Simulation summary

We ran optB88-vdW//r2SCAN+rVV10 on MoO2Cl2 adsorbed on a full inhibitor layer of CF3COOH (bound by CF3COOH → C2OF3* + O* + ½ H2; 3.9 per nm²) on bare Mo(110) (1.54 nm² cell) (remark: not checked against measurements) and found that its E$_{ads}$ of the molecule (negative = bound) is -1.61 eV.
We ran ωB97M-V//PBE0-D3(BJ) on the gas-phase reaction BCl2(OtBu) → BCl2 + OtBu (remark: not checked against measurements) and found that its BDE at 298 K is 571.2 kJ/mol, its ΔG$_{rxn}$ at 298 K and 1 bar is 515 kJ/mol, its ΔG$_{rxn}$ at 500 K and 1 bar is 475 kJ/mol and its ΔG$_{rxn}$ at 700 K and 1 bar is 436 kJ/mol.
When gaseous InMe(NMe3) (name: methyl(trimethylamine)indium) is calculated with ωB97X-D3(BJ), the ZPE correction is 4.265 eV.
When N on O's site next to N on O's site in monoclinic HfO2 (space group P21/c) (charge +2, spin 1, on the O site with 3 Hf at a mean 2.08 Å and the O site with 3 Hf at a mean 2.08 Å, about C1 symmetry, nucleus: N with 1 N at 1.27 Å and 2 Hf at 2.22 to 2.26 Å, part of the defect and with the most spin) is calculated with DD-PBE0 on HSE06 geometries (remark: the sign means little, as η is near 1), the C$_{Q}$(¹⁴N) is 0.80 MHz.
When a surface Al atom (bonded to 3 O, and to O of the adsorbate; 0.3 Å above the adsorbate-free surface's top heavy atom) beside intact adsorbed acetylacetone (enol) on bare (0001) surface of α-Al$_{2}$O$_{3}$ (coverage = 0.73/nm2) is calculated with r2SCAN on r2SCAN+rVV10 geometries (remark: at best metastable, as a reacted form is lower), the atoms-in-molecules (AIM) charge on Al in the ground state is 2.48 e and the QTAIM charge of Al in the presence of the core hole, including the hole's charge is 2.96 e.
We ran r²SCAN on 4H-SiC (P63mc) with As on 1.56% of the C sites (7.6×10²⁰ cm⁻³) (periodic array of neutral dopants, site beside 4 Si (hexagonal), at the undoped r2SCAN lattice, site symmetry 3m, no spin-orbit coupling) (remark: not checked against measurements; another form is close in energy, and other methods may prefer it) and found that its valence-band shift ΔE$_{v}$ relative to the undoped crystal, aligned at the host cores is 0.031 eV, its Bloch character retained by the valence band edge is 93 %, its VBM weight on As is 4.5 %, its ΔE$_{C}$ on doping (host-core aligned) is -0.076 eV, its Bloch spectral weight of the CB edge is 93 % and its As contribution to the conduction band minimum is 1.4 %.
When S interstitial at a prismatic ⟨a⟩ edge dislocation in hexagonal Ru (space group No. 194) (1/3⟨11-20⟩(1-100) slip system, line direction ξ = [0001], 1 defect per 8.5 Å of line length) is calculated with RPBE on PBEsol geometries (remark: the same calculation in r2SCAN missed its lab check in other metals), the dislocation binding energy E$_{b}$ (E$_{b}$ > 0 means attraction) is 4.57 eV.
We ran r²SCAN on an O atom (bonded to 4 Zn; 3.25 Å from the defect) at interstitial H (charge -1; as a hydroxyl; nearest metals Zn at 2.4 Å, Zn at 2.4 Å, Zn at 2.6 Å, Zn at 2.6 Å and Zn at 3.3 Å) in amorphous Ga-Zn oxide (Ga:Zn = 1:5) (remark: such values missed their lab check; a learned potential made the glass; it may ionize in a larger cell; metals trap two of the electrons, and in HSE06 such forms are almost never as stable as charge +1; includes a lasting rearrangement of the glass; the sign means little, as η is near 1) and found that its NQCC C_Q for ¹⁷O is -2.56 MHz and its quadrupolar asymmetry parameter η$_{Q}$ is 0.91.